Simulation summary

* Nb₄TaC₅ [I4/m, No. 87]: r2SCAN density of electronic states g(E) within roughly 0.2 eV on either side of the Fermi level 0.345 states/eV per atom
* C₁₂H₁₂Br₂Cl₂AuN₂ [P1̄, No. 2], -1.2% axial strain in the [100] direction: rVV10 cell volume per atom 12.3 A^3/atom
* Mg₃NbAu₄ [P4/mmm, No. 123]: PBEsol+DMFT largest lasting magnetic moment of any d shell in the paramagnetic regime 0.199 μ_B, largest instantaneous d-shell moment m_inst 1.804 μ_B, quasiparticle mass renormalization 1.091
* NaLiWO4 [I-4], on the lattice of NaLiCrO4: r2SCAN (remark: doubtful) hole eff. mass (directional harmonic avg.) 5.398 mₑ
* BaCu2O2 [I41/amd], +1.5% biaxial strain in the (110) plane: HSEsol calculated min. direct gap 2.740 eV
* Sr₂PtGe [R3m, No. 160]: PBEsol minimum optical phonon frequency ω_min at the Γ point (imaginary modes negative) 80.39 1/cm
* BaAg₂ZnSn [Imm2, No. 44]: HSE06 cell volume per atom 25.4 A^3/atom
* α-nitrogen (N), under 2 GPa pressure: HSE06+D3 mean nearest-neighbour distance 1.101 angstrom, shortest center-to-vertex distance in the N coordination polyhedron 1.101 angstrom, largest N–ligand distance in the first coordination shell 1.101 angstrom